Computed values

At the r2SCAN+rVV10 level, the etch step (*O)3Si(NH2) + HF(g) + H2O(g) → (*O)3SiF + H2O(g) + NH3(g) (HF replacing NH2, with H2O as the proton's relay) on NH$_{2}$-terminated α-cristobalite SiO$_{2}$(101) at 4.9 NH$_{2}$ nm⁻² (simulation box with 1.63 nm² in-plane area) (remark: this method missed its lab check on barriers; the surface is metastable, as it has a lower form) shows an energy barrier from the adsorbed reactants to the transition state of 0.78 eV, an E(TS) − E(separated reactants) of -0.59 eV, a reverse activation barrier with respect to the adsorbed final state of 1.03 eV and an overall energy barrier (largest increase from any state to a subsequent one, including desorption) of 0.90 eV.

According to rev-vdW-DF2//r2SCAN+rVV10, the reaction SiH2Br2(g) → SiH2Br* + Br* (dissociative adsorption) at the two atoms of one dimer (bare Ge and bare Ge) on Ge(001)-(2×1):H surface, apart from the reacting sites (slab model with a 2.56 nm² lateral cell) (remark: r2SCAN+rVV10 missed its lab check on barriers; a barrierless path may exist) has an activation barrier from the adsorbed state of 0.26 eV, an apparent activation energy (TS relative to the separated reactants) of -0.18 eV, a reverse activation barrier E$_{a}$(rev) of 1.28 eV and an overall reaction barrier, maximum energy rise from any state to a subsequent state of 0.26 eV.

At the RPBE//r2SCAN+rVV10 level, the reaction C3H8(g) → CH(CH3)2* + H* (dissociative adsorption; CH(CH3)2 goes to the Ga atom and H to the N atom) at two bonded surface atoms (bare Ga and bare N) on clean GaN(11$\bar{2}$0) slab (simulation box cross-sectional area: 1.14 nm2) (remark: r2SCAN+rVV10 missed its lab check on barriers; a lower path may exist) shows an E$_{a}$ (from the adsorbed state) of 1.70 eV, a ΔE‡ relative to separated reactants of 1.96 eV, a reverse activation barrier E$_{a}$,r of 1.92 eV and an effective barrier (largest climb from any state to a later one along the reaction path) of 1.96 eV.

According to RPBE//r2SCAN+rVV10, the etch step (*Si)2(*SiBr)SiBr + HF(g) → (*Si)2SiBrF + *SiHBr (HF breaking the Si-Si dimer bond) on Si(100)-(2×1), with one Br on each dimer atom (1.18 nm² cell) (remark: r2SCAN+rVV10 missed its lab check on barriers) has an energy barrier from the adsorbed reactants to the transition state of 2.01 eV, an E(TS) − E(separated reactants) of 2.34 eV, a backward barrier of 1.77 eV and an effective barrier (largest energy rise from an earlier to a later state along the pathway) of 2.34 eV.

According to r2SCAN+rVV10, the reaction BH2* → BH* + H* (decomposition of an adsorbed fragment; the group's H moves to a surface Si atom that is three or more bonds from its site, and its B atom bonds to a surface Si atom that is two bonds from its site) at the two atoms of one dimer (Si-BH2 and Si-H) on otherwise clean Si(001)-2×1, with one C atom just under the site (2.36 nm² cell) (remark: this method missed its lab check on barriers; may be too high, as neighbouring dimers tilt alike at a saddle; the surface rearranged as it relaxed) has an activation energy E$_{a}$ of 0.87 eV.

According to RPBE//r2SCAN+rVV10, the etch step (*N)2(*NH)HfF + HF(g) → (*N)2HfF2···*NH2 (HF adding across the Hf-N back bond (to *NH); Hf in place of the reacting Si atom; the site also has a dative bond to *NH) on (0001) face of beta-Si$_{3}$N$_{4}$ carrying 6.0 NH$_{2}$ and 6.0 NH groups per square nanometer (simulation box with 1.50 nm² in-plane area) (remark: r2SCAN+rVV10 missed its lab check on barriers) has an energy barrier from the adsorbed reactants to the transition state of 0.74 eV, an E(TS) − E(separated reactants) of 0.32 eV, a backward barrier of 1.34 eV and an effective barrier (largest energy rise from an earlier to a later state along the pathway) of 0.74 eV.

At the r2SCAN+rVV10 level, the etch step *Al + *OH + HF(g) + H2O(g) → *Al-F + H2O(g) + H2O(g) (HF turning OH into H2O, with H2O as the proton's relay) on (10$\bar{1}$0) surface of AlN with one OH bonded to each outermost aluminum atom and one H to each outermost nitrogen atom (simulation box with 0.93 nm² in-plane area) (remark: not checked against measurements; the surface is metastable, as it has a lower form) shows an energy barrier from the adsorbed reactants to the transition state of 0.39 eV, an E(TS) − E(separated reactants) of -0.91 eV, a reverse activation barrier with respect to the adsorbed final state of 0.58 eV and an overall energy barrier (largest increase from any state to a subsequent one, including desorption) of 1.06 eV.

According to r2SCAN+rVV10, the reaction CH3* + H* → CH2* + H2(g) (elimination from an adsorbed fragment; the group's H leaves with the other site's H, and its C atom bonds to that site) at two bonded surface atoms (In-CH3 and N-H) on otherwise unpassivated InN(10$\bar{1}$0) surface (slab model with a 1.61 nm² lateral cell) (remark: not checked against measurements; other bonds change too) has an activation energy E$_{a}$ of 3.50 eV and a barrier for the back reaction out of an intermediate of 2.18 eV.

According to r2SCAN+rVV10, the etch step *RuCl + *Cl → RuCl2(g) (the Ru is an adatom, and takes Cl from the terrace) on RuAl(110) with 6.0 Cl per nm² on its terrace (1.00 nm² cell) (remark: not checked against measurements; r2SCAN+rVV10's magnetism here may be an artefact) has an energy barrier of 0.69 eV and a reverse barrier height referenced to the adsorbed products of 0.49 eV.

According to r2SCAN on r2SCAN+rVV10 geometries, the reaction Si-CH3 + H2S → Si-SH + CH4 of one molecule with one Si-CH3 bond in amorphous SiC:H dielectric whose H atomic fraction is 42% (represented by Si$_{40}$C$_{44}$H$_{60}$) (at the bond with the lowest TS energy found) (remark: barely checked against measurements; the glass is a bond-switching model; probably about 0.2 eV too low, to judge by coupled cluster on molecules) has a reaction barrier measured from the molecule's most stable state beside the bond of 1.94 eV.

According to RPBE//r2SCAN+rVV10, the reaction O-Zr(C5H5)(NMe2)2* + H2O → O-Zr(C5H5)(NMe2)(OH)* + HNMe2 (co-reactant's ligand exchange; following O-H* + ZrCp(NMe2)3 → O-Zr(C5H5)(NMe2)2* + HNMe2; the grafted Zr is bonded to two O of the surface) on amorphous InGaZnO$_{4}$ with 6.9 OH groups per square nanometer (slab model with a 1.16 nm² lateral cell) (remark: r2SCAN+rVV10 missed its lab check on barriers; a higher saddle may lie on the way; a lower path may exist; one patch of a glass that a learned potential made; the saddle may be that of another motion) has an activation barrier from the adsorbed state of 0.40 eV, an apparent activation energy (TS relative to the separated reactants) of 0.11 eV and an E$_{b}$,rev referenced to the adsorbed products of 0.47 eV.

According to ωB97M-V//r2SCAN+rVV10, the reaction O-H* + O-TiCl3* → (O)2TiCl2* + HCl (later ligand exchange; following O-H* + TiCl4 → O-TiCl3* + HCl; the grafted Ti is bonded to one O and two OH of the surface) on hydroxylated hexagonal La2O3(0001), with 10.0 OH per nm² (1.20 nm² cell) (remark: r2SCAN+rVV10 missed its lab check on barriers; no saddle was found) has an activation energy E$_{a}$ of 1.54 eV.

According to RPBE//r2SCAN+rVV10, the reaction O-H* + Ta(NMe2)5 → O-Ta(NMe2)4* + HNMe2 (first ligand exchange) on hydroxylated monoclinic ZrO2(-111), with 2.3 terminal OH, 2.3 bridging OH and 2.3 H2O per nm² (1.33 nm² cell) (remark: r2SCAN+rVV10 missed its lab check on barriers) has an activation barrier from the adsorbed state of 1.14 eV, an apparent activation energy (TS relative to the separated reactants) of 2.00 eV and an E$_{b}$,rev referenced to the adsorbed products of 0.75 eV.

At the HSE06-D3(BJ)//r2SCAN+rVV10 level, the reaction O-H* + GaMe3 → O-GaMe2* + CH4 (first ligand exchange) on hydroxylated α-Al$_{2}$O$_{3}$(0001) (5.1 terminal OH nm⁻², 5.1 bridging OH nm⁻²) (simulation box cross-sectional area: 1.37 nm2) (remark: r2SCAN+rVV10 missed its lab check on barriers) shows an E$_{a}$ (from the adsorbed state) of 0.80 eV, a ΔE‡ relative to separated reactants of -0.17 eV and a reverse activation barrier E$_{a}$,r with respect to the adsorbed products of 1.80 eV.